{"formula": "Nb7Au", "sg": "P4/mmm, #123", "case": "Ti_Nb (site 3 of 3), substitution level 1/28", "xc": "SOGGA", "average DOS within approximately ±0.4 eV of the Fermi level [states/eV per atom]": 0.875}
{"formula": "Sc3Ir2NiSn3", "sg": "P-62m, #189", "xc": "v2-sregTM", "remark": "doubtful", "average DOS within approximately ±0.4 eV of the Fermi level [states/eV per atom]": 0.307}
{"formula": "AgCo2NiF8", "case": "(010) film, about 10 Å thick (on the ordered crystal's own axes)", "xc": "HISS", "remark": "not the ground state", "net magnetization [μ_B/atom]": 0.75}
{"formula": "delta-tungsten mononitride", "sg": "P-6m2, #187", "case": "Ag_W, substitution level 1/18", "xc": "hybrid DFT (HSE06)", "substitution energy E_sub [eV]": 0.07}
{"formula": "Ca3Cu8Ga3", "sg": "P-1, #2", "case": "Y_Ca (15-fold site), substitution level 1/6", "xc": "DFT (r2SCAN)", "substitution energy E_sub [eV]": -0.78}
{"formula": "La2Pd3AgP4", "sg": "P-4m2, #115", "case": "As_P (site 3 of 3), with 12.5% arsenic", "xc": "DFT (PBEsol)", "average DOS within approximately ±0.4 eV of the Fermi level [states/eV per atom]": 0.315}
{"formula": "BaSr2Fe2PbO9", "sg": "P-3m1", "xc": "hybrid DFT (HSE06)", "calculated band gap [eV]": 0.00}
{"formula": "TiNbWN3", "sg": "P-6", "xc": "rev-vdW-DF2", "average DOS within approximately ±0.4 eV of the Fermi level [states/eV per atom]": 0.090}
{"formula": "TiRuPtAl", "sg": "P4mm, #99", "case": "(110) surface, 4.4 Å thin film", "xc": "DFT (r2SCAN)", "work function φ [eV]": 4.66}
{"formula": "ordered Hf0.5Zr1.5AlC", "sg": "P3m1, #156", "case": "N_C (next to 6 Zr), substitution level 1/8", "xc": "hybrid DFT (HSE06)", "remark": "doubtful: it includes the strain energy of another functional's geometry", "substitution energy E_sub [eV]": -1.85}
{"formula": "Mg2Y", "sg": "I41/amd, #141", "case": "(001) surface, 20.6 Å thin film", "xc": "mBEEF", "calculated band gap [eV]": 0.00}
{"formula": "PdAu3", "sg": "P63/mmc, #194", "case": "(0001) surface, 9.4 Å thin film", "xc": "DFT (PBEsol)", "remark": "doubtful", "average DOS within approximately ±0.2 eV of the Fermi level [states/eV per atom]": 0.411}